First-principles data

Crystal, Symmetry, System, Theory, Remark, Result
amorphous InGaZnO4 with 6.9 OH/nm², -, "band of the symmetric Al-C stretch of CH3 bonded to Al (mixed with the rock of CH3 bonded to Al; one mode per cell) at the reacting site after the step O-H* + AlMe3 → O-AlMe2* + CH4, simulation cell of 1.2 nm²", GGA-PBEsol, "one small patch, and a learned potential made the glass; the product may have lower forms", ⟨d⟩ of the stretching bonds 1.971 angstrom
NbSi2 (niobium disilicide), "P6_222, No. 180", "freestanding 1.18-nm-diameter nanowire oriented along the [2-1-10] direction, periodic Nb12Si24 cell of 36 atoms, current parallel to the wire, at 300 K", RPBE on rescaled r2SCAN geometries, "not checked against measurements; partly reconstructed from the ideal cut; functionals differ widely on its moments; its moments gain little, and may vanish with more k-points", "conductance in the ballistic limit 2.21 G₀; specific ballistic conductance Gb/A 0.154 ×10¹⁵ S/m²; ballistic G/A as a fraction of the bulk value 0.435; relative conductivity σ/σ_bulk (constant-τ approximation, same τ for both) 0.183; majority-spin fraction of the ballistic conductance 57 %"
zircon (ZrSiO4), -, "complex of lanthanum on the zirconium site and phosphorus on the silicon site (La_Zr–P_Si), ground-state configuration in each charge state", DD-r2SCAN, not checked against measurements, "V_rel (q = +1, EF = VBM) 16.5 Å³; Ω_rel for q = +1 with EF at the conduction-band minimum 20.8 Å³"
Sn_2 cluster on uncovered β-Si3N4(0001), -, "best structure from the search, no reaction with the substrate", r2SCAN+rVV10, "this method missed its lab check; the surface is metastable, as it has a lower form", "binding energy per atom relative to isolated adatoms (positive = bound) 0.25 eV; E_detach (one atom to an isolated adatom) 0.50 eV; per-atom atomization energy of the supported cluster, to free atoms and the bare surface 4.26 eV"
bare Ru(0001), -, "ordered monolayer of the carboxylic acid C8H8O2 (R-COOH → RCOO* + ½ H2, R = benzyl)", r2SCAN+rVV10 on rev-vdW-DF2 geometries, this kind of calculation missed its lab check, "packing density with the lowest energy per molecule among 3.17, 3.97 and 4.54 3.97 molecules/nm²"
Ga dangling bond (backed by two As and one O) with added F near the interface of Al2O3 on Ga-terminated GaAs(001), -, "in GaAs, 0.5 Å from the lower cation-terminated GaAs(001)/Al2O3 interface (no. 2)", r²SCAN, one site in one model; shallow levels aren't counted; a lower structure may be missing, stable charge state across the GaAs band gap 0.00 e
amorphous indium-zinc oxide (1:1 In:Zn), -, "O atom (bonded to 3 In and 1 Zn at 1.95 to 2.21 Å), pristine structure from quench run 6", r2SCAN with semicore states, such values missed their lab check; a learned potential made the glass, nuclear quadrupole coupling constant C_Q of ¹⁷O 1.82 MHz
one additional O atom incorporated in an amorphous Ti60Ni40 matrix, -, "in one cell, at the highest saddle of the easiest endless path, with nearby atoms Ti 1.90, Ni 1.97, Ti 1.99, Ti 2.07 Å away", r²SCAN, a learned potential made the glass, "imaginary vibrational frequency of O in the fixed host, lowest of three modes 123 cm-1; frequency of the second-lowest of the three oxygen vibrational modes with the host held fixed 400 cm-1; highest of the three normal-mode frequencies of oxygen in a rigid host 562 cm-1"
bixbyite scandium(III) oxide, -, "niobium on the scandium site (Nb_Sc), Wyckoff 8a site with 6 O neighbours, mean distance 2.12 Å, chemical potentials set to the elemental phases", rev-vdW-DF2 with HSE06 band edges, not checked against measurements, defect formation energy with EF halfway between the VBM and CBM 2.19 eV; lowest-formation-energy charge state at midgap 2 e
aqueous cleavage of the Si-O bond of SiF3-OSO2OH (a cluster model of SiO2 in sulfuric acid) by HF with H3O⁺, -, "explicit solvation by 3 extra waters, 1 molar etchant in preassociated form, associative channel", PBE0-D3(BJ)/SMD//B3LYP-D4, this method missed its lab check, "ΔG(INT) vs. separated reactants (adduct, 25 °C) -30.4 kJ/mol"
amorphous indium-zinc oxide (1:2 In:Zn), -, "In atom (bonded to 6 O; 3.88 Å from the defect) at an O vacancy holding one H (charge -1; as H on metal; the missing O was bonded to 3 In and 2 Zn; nearest metals In at 1.8 Å, Zn at 2.1 Å, In at 2.3 Å, In at 2.8 Å and Zn at 2.9 Å)", r²SCAN, "not checked against measurements; a learned potential made the glass; it may ionize in a larger cell; metals trap two of the electrons, and in HSE06 such forms are almost never as stable as charge +1; without the cell's charged background, about 0.2 eV higher per unit of positive charge; with the core hole its sign may differ", initial-state In 1s core-level binding energy shift relative to the In average in the defect-free film 0.01 eV; change in the atom's initial-state In 1s binding energy on introducing the defect 0.07 eV
the gas-phase ligand exchange Cu(dmap)2 + Al(CH3)2Cl → Cu(dmap)Cl + Al(dmap)(CH3)2, -, dmap: 1-dimethylamino-2-propoxide, PBE0-D3(BJ)//ωB97X-D3(BJ), not checked against measurements; the saddle lies below the separated products, activation enthalpy ΔH‡ at 298 K for the doublet pathway from isolated reactants -96.2 kJ/mol